Compound & Space group & Case & Functional & Result \\
\hline
Al2As3Ga2Sb & #5 & (001) in-plane biaxial strain of -3% & GFN1-xTB (tight binding) & lowest optical phonon at the zone centre (negative if imaginary) 34.34 cm⁻¹ \\
AuCu3Hg4 & #123 & at the lattice parameters of AuCu3Zn4 & DFT-r2SCAN & lowest optical phonon at the zone centre (negative if imaginary) 92.78 cm⁻¹ \\
Ca2Rh3Pt2B4 & Fmmm & - & SevenNet-0 (machine-learned potential) & lowest optical phonon at the zone centre (negative if imaginary) 75.28 cm⁻¹ \\
HfIr2Sc2 & #164 & [11-20] axis strained by +2.25%, remaining dimensions unchanged & DFT-PBEsol & lowest optical phonon at the zone centre (negative if imaginary) 114.0 cm⁻¹ \\
FHg & #139 & - & LDA+SOC & lowest optical phonon at the zone centre (negative if imaginary) 45.42 cm⁻¹ \\
CdSnS2 & C2/m & - & DFT-PBEsol & lowest optical phonon at the zone centre (negative if imaginary) 68.02 cm⁻¹ \\
Al2TaV & #123 & - & DFT-HSE06 & lowest optical phonon at the zone centre (negative if imaginary) 129.2 cm⁻¹ \\
CuPd2 & #139 & - & DFT-PBEsol & lowest optical phonon at the zone centre (negative if imaginary) 129.3 cm⁻¹; resistivity from phonons at 300 K (in the basal plane) 5.819 μΩ cm; resistivity from phonons at 300 K (along c) 6.673 μΩ cm; electron-phonon coupling constant λ 0.200; electrons' mean free path at 300 K 17.14 nm \\
Mn2S6Sn & #164 & - & rVV10 & lowest optical phonon at the zone centre (negative if imaginary) 24.25 cm⁻¹ \\
C3Ga2Hf5 & #166 & under an applied pressure of 4 GPa & PET-OMAD-S (machine-learned potential) & lowest optical phonon at the zone centre (negative if imaginary) 49.37 cm⁻¹ \\
K2O6TeTi & #225 & at the lattice parameters of K2HfTeO6 & r2SCAN+D3(BJ) & lowest optical phonon at the zone centre (negative if imaginary) 86.47 cm⁻¹; mean electronic relative permittivity 5.258; long-wavelength refractive index (mean over directions) 2.293; birefringence (extraordinary less ordinary index) 0.000 \\
Hf4Te3Se & C2 & - & DFT-PBEsol & lowest optical phonon at the zone centre (negative if imaginary) 73.35 cm⁻¹ \\